formula & space group & functional & remark & highest-frequency Γ mode without LO–TO splitting [cm-1] \\
\hline
La2RuSi & R3m, no. 160 & PBEsol & without LO-TO splitting & 367 \\